Cu-Au-Sn compound CuAuSn [I4/mmm, tetragonal], +3% biaxial strain in the (001) plane | v2-sregTM | DOS within ~0.2 eV of E_F: 0.339 states/eV per atom
Ta-Ru-Co compound TaRuCo [P6₃/mmc, hexagonal] | DFT-r2SCAN (remark: doubtful: the average over energy may be far from the value at the Fermi level itself, and can even change the other way) | DOS within ~0.2 eV of E_F: 0.601 states/eV per atom
InSbF6 [C2/m] | DFT-HSE06 (remark: doubtful: the cell may not be fully relaxed) | cell volume per atom: 19 Å^3/atom
Pb2Cd3Se3Te2 [R3m] | SevenNet-0 (machine-learned potential) | cell volume per atom: 36 Å^3/atom
Pt-Ag compound Pt₃Ag₅ [P4/mmm, tetragonal] | rMS-RPBEl | enthalpy of formation: 0.0 eV atom⁻¹
Y-Pd-Bi compound YPd₂Bi [P4/mmm, tetragonal], P4/mmm order with 67% unlike pairs | SevenNet-0 (machine-learned potential) | cell volume per atom: 21 Å^3/atom
stannite copper cadmium tin sulphide, -1% uniaxial strain along [110] | AM05 | cell volume per atom: 21 Å^3/atom
In₄Ba₄AsP₃ [Pm, monoclinic] | DFT-r2SCAN | DOS within ~0.4 eV of E_F: 0.176 states/eV per atom
VFePd4 [Cmmm] | MACE-MPA-0 (machine-learned potential) | bulk modulus B_0: 160 GPa
potassium nickel hydride (K₂NiH₄) [I4/mmm, tetragonal], +1.5% shear strain between [001] and [100] | DFT-HSE06 | average nearest-neighbor distance ⟨d_NN⟩: 1.890 Å | shortest Ni–neighbor distance in the first coordination shell: 1.534 Å | largest Ni–ligand distance in the first coordination shell: 1.534 Å
Gd-Sn compound GdSn₃ [P4/mmm, tetragonal] | DFT-PBEsol | DOS within ~0.4 eV of E_F: 0.865 states/eV per atom | maximum site-projected spin moment: 6.957 μ_B
Ti-Zn-Al compound TiZnAl [P6₃/mmc, hexagonal], +2% uniaxial strain along [1-100], other dimensions held | DFT (LDA) | E_strained − E_unstrained: 4.032 meV per atom | σ (uniaxial, tension positive): 4.620 GPa
TeSe₃O₈ [C2, monoclinic] | DFT-HSE06 | calculated lowest direct band-gap energy E_dir: 4.055 eV
Sr₂Pd₄As₃Pb [P-4m2, tetragonal], -0.75% biaxial strain in the (110) plane | DFT-r2SCAN | DOS within ~0.2 eV of E_F: 0.534 states/eV per atom | mean in-plane normal stress in the tension-positive convention: -0.821 GPa
InBi₂O₄F [C2/m, monoclinic], -0.8% biaxial strain in the (001) plane | GLLB-SC | calculated band gap: 4.0 eV
magnesium zinc cadmium oxide (Mg₂ZnCdO₄) [C2/m, monoclinic] | MACE-MPA-0 (machine-learned potential) | enthalpy of formation: -2.0 eV atom⁻¹